First-principles data

According to PBE, FeCo6Pt7 (P4/mmm, no. 123) has a net magnetic moment μ of 1.23 Bohr magnetons per atom.
At the PBEsol level, HfZr2TaSi4 (Pmmm, no. 47) (pressure: 1.5 GPa) shows a longest Zr–neighbour distance in the first coordination sphere of 3.036 angstrom and a ΔV/V_0 of -1.143 %.